crystal, symmetry, case, functional, result
W2SSe3, -, sheet, DFT-PBE, electron effective mass 0.36 electron masses
ZnMnSe2, No. 160, -, DFT-PBE, magnetic moment 1.25 μB per atom